Computed values

When TiTaW2 [Pmmm] is calculated with PET-OMAD-S (machine-learned potential) (remark: without LO-TO splitting), the highest-frequency Γ mode without LO–TO splitting is 282 1/cm.
We ran MACE-MPA-0 (machine-learned potential) on SnCSi2O8 [Imm2] (remark: without LO-TO splitting) and found that its highest-frequency Γ mode without LO–TO splitting is 2388 1/cm.